DFT results

hexagonal LiSrPO4 (P61)
functional: r²SCAN
remark: signs depend on the cell's orientation
ions' part of the Pockels coefficient (r33): 0.56 pm/V
ions' part of the Pockels coefficient (r51): 0.39 pm/V
ions' part of the Pockels coefficient (r13): -0.01 pm/V
ions' part of the Pockels coefficient (r41): -0.15 pm/V

orthorhombic AgB3O5 (Pna21)
functional: r²SCAN
remark: signs depend on the cell's orientation
ions' part of the Pockels coefficient (r51): 0.38 pm/V
ions' part of the Pockels coefficient (r13): 0.21 pm/V
ions' part of the Pockels coefficient (r33): 0.12 pm/V
ions' part of the Pockels coefficient (r42): -0.18 pm/V
ions' part of the Pockels coefficient (r23): 0.67 pm/V